First-principles data

Compound; Space group; System; Functional; Remark; Theoretical E_gap [eV]; measured
PtPd5; P-6m2; (11-20) surface, 6.8 Å film; r2SCAN+SOC; -; 0.00; -
CaTl2Br4; C2/m; -; HSE06; -; 4.18; -
KNbO3; #148; -; HSEsol; -; 5.45; -
Mg3Rh2Zn4; #12; (001) slab, 7.7 Å film; r2SCAN+SOC; -; 0.00; -
Ti2FeIr2PdZnGa; I212121; -; HISS; -; 0.00; -
V5W4Ru; #123; (101) slab, 8.9 Å film; HSE06; -; 0.00; -
V3Al; #225; (110) slab, 6.4 Å film; PBEsol; -; 0.00; bulk V3Al (phase not stated): band gap 0 eV (a metal, no gap)
HfSTe; -; freestanding sheet; rev-vdW-DF2; doubtful: the gap is so narrow that the bands may be crossed or inverted; 0.03; -
CaMg4Pd2; #136; (001) slab, 4.4 Å film; HSE06; -; 0.00; -
Sn4TeS7; P3m1; sheet, 2 layers; rVV10; -; 0.50; -
LaPbSbO6; #149; -; WC; -; 2.31; -
TlO4Br; Pnma; -; PBEsol; -; 2.74; -
CaBiBS4; #12; freestanding sheet, 2 layers; LDA; -; 1.99; -
Mg3Y3Zn2Al; #189; -; PBEsol; -; 0.00; -
Pt3GeBi5; -; (10-10) slab, about 11 Å thick (on the ordered crystal's own axes), with As for the outermost Bi; r2SCAN; -; 0.00; -
TaNi2Ga; Fm-3m; (110) surface, 10.4 Å film; r2SCAN; -; 0.00; -
PbO; P212121; -; HISS; -; 3.24; PbO (α, P4/nmm): band gap 1.96 eV (direct)
NbCr; #221; (110) slab, 4.3 Å film; r2SCAN; -; 0.00; -
Rb2PBr5; -; (100) film, about 12 Å thick (on the ordered crystal's own axes), with I for the outermost Br; HLE17; -; 2.41; -
Fe2PtPdNi2; P4/mmm; (101) surface, 10.2 Å film; HISS; -; 0.00; -
ordered In0.75Ga0.25P0.25Sb0.75; #8; (010) slab, 4.4 Å film; HSE06; -; 1.82; -
Ti4TaRu5; P4/mmm; -; HSE06; -; 0.00; -
Ba2Zn; #139; (110) slab, 5.7 Å film; r2SCAN; -; 0.00; -
Ru; #166; (11-20) slab, 6.7 Å film; HSE06; -; 0.00; bulk Ru (hexagonal, P63/mmc): band gap 0 eV (a metal, no gap)